Simulation summary

| Crystal | Case | Functional | Remark | P z-coordinate relative to the top atoms of the clean slab (positive towards vacuum) [angstrom] | r(P–nearest Si) [angstrom] | r(P–nearest W) [angstrom] | Bader charge on P [e] |
|---|---|---|---|---|---|---|---|
| the transition state for diffusion of P into the Si-terminated tetragonal WSi2(112) surface | 1.2 P atoms/nm², between its most stable site on the surface and that up to 2.15 Å deep | rev-vdW-DF2 | the saddle leads to a state with a displaced host atom | -1.94 | 2.23 | 2.30 | -1.12 |